Simulation summary

Ca3SiSe (P3m1) by DFT (PBEsol) -> theoretical smallest direct gap 0.752 eV
GeSi5C6 (P3m1), +3% uniaxial strain along [11-20], other dimensions held by DFT-LDA -> theoretical smallest direct gap 3.004 eV
ScGe2SbTe5 (P3m1), +1% uniaxial strain along [11-20], other dimensions held by PBE0 -> theoretical smallest direct gap 1.270 eV
Zn6S3SeTe2 (P3m1, trigonal), +1.6% biaxial strain in the (0001) plane, other dimensions held by DFT (PBEsol) -> theoretical smallest direct gap 0.338 eV
GaAl3PAs3 (Cm), +1.6% uniaxial strain along [010], other dimensions held by PBE0@PBE -> theoretical smallest direct gap 2.647 eV
rutile TiO2 (P42/mnm) by DFT (PBE) -> theoretical smallest direct gap 1.893 eV [experiment: smallest direct gap 3.2 eV (rutile)]
InAlPAs (Pmm2, orthorhombic), -1.5% biaxial strain in the (001) plane by HSE06@PBE -> theoretical smallest direct gap 1.854 eV
ScGaO3 (R3c, rhombohedral), on the lattice of ScAlO3 by hybrid DFT (HSE06) -> theoretical smallest direct gap 6.694 eV